First-principles data

With r²SCAN, we obtain for trirutile MgSb2O6 a hydrostatic pressure coefficient of the energy gap of 53.0 meV/GPa, a theoretical V(dE_g/dV) of -9.81 eV, a theoretical slope of the minimum direct gap vs. ln(V/V0) of -9.81 eV and a bulk modulus −V(∂P/∂V) of 185 GPa.